First-principles data

## zinc indium gallium oxide ZnInGaO4 (R3m), Au-for-Zn substitution (Au_Zn)
hybrid DFT (HSE06) results
nearest-neighbor Au-O distance (charge state -1): 1.96 Å
Δr(Au) from the lattice site, q = -1: 0.84 Å